DFT-r2SCAN run on NaSr₂Co₈Al₈ (#123) finished: shear modulus = 36 GPa, Young's modulus = 84 GPa
r2SCAN+U+rVV10 run on NaCo2O4 (P21/m) finished: shear modulus = 53 GPa, Young's modulus = 135 GPa
DFT-r2SCAN run on Li₂Mg₂HfO₅ (#12) finished: shear modulus = 97 GPa, Young's modulus = 233 GPa
DFT-r2SCAN run on Y₁₁Al₂Ge₈ (#139) finished: shear modulus = 45 GPa, Young's modulus = 112 GPa
DFT-r2SCAN run on HfTi₅Cr₆C₉ (#8) finished: shear modulus = 141 GPa, Young's modulus = 338 GPa
r2SCAN+rVV10 run on CoNb₂S₆ (#164) finished: shear modulus = 28 GPa, Young's modulus = 72 GPa
r2SCAN+rVV10 run on Zn2InTaN4 (I-42m) finished: shear modulus = 62 GPa, Young's modulus = 165 GPa
r2SCAN+rVV10 run on ordered AcSb₀.₅As₀.₅ (#166) finished: shear modulus = 37 GPa, Young's modulus = 91 GPa
r2SCAN+rVV10 run on CrMo₇S₁₄ (#146) finished: shear modulus = 40 GPa, Young's modulus = 98 GPa
DFT-r2SCAN run on Si₃₉C₄₁ (#6) finished: shear modulus = 204 GPa, Young's modulus = 473 GPa
DFT-r2SCAN run on CaHf2ZrN4 (P2/m) finished: shear modulus = 171 GPa, Young's modulus = 410 GPa
DFT-r2SCAN run on ZrNb2C2 (C2/m) finished: shear modulus = 100 GPa, Young's modulus = 257 GPa
DFT-r2SCAN run on Li₂Mo₃S₄ (#1) finished: shear modulus = 38 GPa, Young's modulus = 98 GPa
DFT-r2SCAN run on Cu₂Al₃ (#164) finished: shear modulus = 65 GPa, Young's modulus = 165 GPa
DFT-r2SCAN run on KNa2AuO2 (Pnnm) finished: shear modulus = 21 GPa, Young's modulus = 53 GPa
DFT-r2SCAN run on NbO₂ (#33) finished: shear modulus = 93 GPa, Young's modulus = 244 GPa; vs measured: NbO2 (tetragonal, I41/a): shear modulus = 97.19 GPa (296 K, Hill average from single-crystal constants, ultrasonic pulse)
DFT-r2SCAN run on NbVCo₂Si₂ (#115) finished: shear modulus = 117 GPa, Young's modulus = 294 GPa
r2SCAN+rVV10 run on ordered In₀.₂₅Al₀.₇₅Sb (#31) finished: shear modulus = 29 GPa, Young's modulus = 75 GPa
DFT-r2SCAN run on In2VO4(AsO4) (Pmmn) finished: shear modulus = 45 GPa, Young's modulus = 115 GPa
DFT-r2SCAN run on BaMo₄N₆ (#25) finished: shear modulus = 73 GPa, Young's modulus = 195 GPa
DFT-r2SCAN run on Sc₂Co₂Sn (#127) finished: shear modulus = 51 GPa, Young's modulus = 129 GPa
r2SCAN+U run on Ti₁₆V₇SiO₄₀ (#2) finished: shear modulus = 86 GPa, Young's modulus = 225 GPa
DFT-r2SCAN run on Zr₂MoMnGe₂ (#115) finished: shear modulus = 68 GPa, Young's modulus = 177 GPa
DFT-PBEsol run on TmMg₇B₁₆ (#191) finished: shear modulus = 122 GPa, Young's modulus = 291 GPa
DFT-r2SCAN run on Hf₃Nb₂Si₃ (#193) finished: shear modulus = 91 GPa, Young's modulus = 231 GPa
DFT-r2SCAN run on Au4In7Bi (P-43m) finished: shear modulus = 20 GPa, Young's modulus = 56 GPa
DFT-r2SCAN run on SrAgAsO₄ (#63) finished: shear modulus = 25 GPa, Young's modulus = 69 GPa
r2SCAN+rVV10 run on CsNdSe2 (P63/mmc) finished: shear modulus = 22 GPa, Young's modulus = 55 GPa
DFT-r2SCAN run on KMgBi (#129) finished: shear modulus = 14 GPa, Young's modulus = 36 GPa
DFT (LDA) run on Zr₅In₇Al₅Sn₃ (#22) finished: shear modulus = 69 GPa, Young's modulus = 169 GPa
DFT-r2SCAN run on Sr₁₀GaGe₅ (#97) finished: shear modulus = 18 GPa, Young's modulus = 44 GPa
DFT-r2SCAN run on Ba₂As₇Br (#11) finished: shear modulus = 9 GPa, Young's modulus = 25 GPa